initially bare monoclinic HfO2(-111), then modified (O replaced by 2 F: 3.1 per nm²), recoil ejection of HfF from the surface, kick along the outward normal to the group HfF as a whole with ligands that it shared with its neighbours, which has 4 Hf-O, 2 Hf-F and 1 F-Hf bonds to the surface and whose Hf lies 1.78 Å below the highest atom, 1.31 nm² cell at 0 K; r2SCAN molecular dynamics (remark: not checked against measurements; may be off, as the trajectory didn't conserve energy well; it passes close to another atom; the threshold for a recoil of one of its atoms alone could be quite different); threshold kick energy for the Hf to escape as HfF2O 16.1 eV